First-principles data

Task: estimate the HSE06 result for Li8Sb2S (space group Immm).
Answer: theoretical band gap Eg 1.19 eV

Q: What does r2SCAN give for the 119Sn Mössbauer spectrum of Co1 F4 Sn1 (space group C2)?
A: The isomeric shift of Sn referred to CaSnO3 or SnO2 is 3.58 mm/s, the Sn Mössbauer ΔEQ is 1.90 mm/s, the zz component of the Sn electric-field-gradient tensor in its principal axis system is -22.1 ×10²¹ V/m² and the Sn quadrupolar asymmetry parameter ηQ is 0.49.

Q: What does r2SCAN give for 6H-Ba3ZnSb2O9?
A: The energy offset between the first and second valence bands is 0.00 eV.

Q: What does r2SCAN give for Ag1 Ca1 Ge2 Pd1 (space group I-4m2)?
A: The Re εr at 633 nm wavelength is -3.7 and the imaginary part of the dielectric function at 633 nm is 9.3.

Q: What does r2SCAN give for F2 H5 In1 N2 (space group P21/c)?
A: The non-SOC r2SCAN band gap is 4.26 eV.

Q: What does r2SCAN give for Ca7 Li5 Sn11 (space group Cmcm)?
A: The L* value is 74, the a* is -3, the b* coordinate in CIELAB colour space is 0.00 and the CIELAB chroma is 3.

Q: What does r2SCAN give for potassium scandium molybdate (space group P-3m1)?
A: The zz component of the K electric-field-gradient tensor in its principal axis system is -2.53 ×10²¹ V/m², the K quadrupolar asymmetry parameter ηQ is 0.00, the absolute value of eQV_zz/h at the potassium nucleus is 3.69 MHz, the frequency of the uppermost K NQR line is 1.85 MHz, the zz component of the Sc electric-field-gradient tensor in its principal axis system is -1.22 ×10²¹ V/m² and the Sc quadrupolar asymmetry parameter ηQ is 0.00.

Q: What does r2SCAN with spin–orbit coupling give for F6 Fr2 Na1 Sc1 (space group Fm-3m)?
A: The r2SCAN band gap with spin-orbit coupling is 7.05 eV.

Task: estimate the r2SCAN result for MgCo2RuC (space group P4/mmm).
Answer: heat of formation 0.03 eV/atom

Task: estimate the r2SCAN+rVV10 result for C12H10Cl2N2Zn (space group P-1).
Answer: shear modulus 7.2 GPa, Young's modulus E 18.3 GPa, lateral contraction ratio ν 0.28, crystal density 1.82 g/cc, bulk modulus (K) 12.8 GPa and AU 5.2

Q: What does r2SCAN give for Nb1 O12 Pa3 Tl4 (space group Im-3m)?
A: The zz component of the Tl electric-field-gradient tensor in its principal axis system is -2.69 ×10²¹ V/m², the Tl quadrupolar asymmetry parameter ηQ is 0.00, the zz component of the Pa electric-field-gradient tensor in its principal axis system is 11.1 ×10²¹ V/m², the Pa quadrupolar asymmetry parameter ηQ is 0.00 and the zz component of the Nb electric-field-gradient tensor in its principal axis system is 0.00 ×10²¹ V/m².

Q: What does r2SCAN give for Co3 La8 Pd2 (space group C2/m)?
A: The heat of formation is -0.18 eV/atom.

Task: estimate the r2SCAN+U result for Cs2 F6 K1 Ti1 (space group Immm).
Answer: magnetic moment on the titanium atom 0.72 μ_B

Task: estimate the r2SCAN result for C2 Fe1 Nb4 (space group Cmcm).
Answer: Curie point Tc 308 K, mean-field ordering temperature 434 K, ΘCW 434 K and magnon band width 244 meV

Q: What does r2SCAN give for Ge1 Hf1 Pd2 (space group Cmcm)?
A: The Im ε_inter at ħω = 3 eV is 14 and the Im ε_inter at ħω = 5 eV is 8.4.

Task: estimate the r2SCAN result for PdPt6Zn5 (space group Immm).
Answer: theoretical band gap Eg 0.00 eV